In8Se5S3 [P3m1]
functional: PBE+D3(BJ)
lowest optical phonon frequency at Γ (imaginary shown as negative): 13.79 cm⁻¹

PbGe3 [P3m1], same cell size and shape as SnGe3
functional: LDA
lowest optical phonon frequency at Γ (imaginary shown as negative): 27.85 cm⁻¹

ZrSnSe4, atomically thin sheet, same cell size and shape as ZrSnS4
functional: PBE
lowest optical phonon frequency at Γ (imaginary shown as negative): 26.76 cm⁻¹

ZnInGe [F-43m]
functional: PBEsol
lowest optical phonon frequency at Γ (imaginary shown as negative): 92.87 cm⁻¹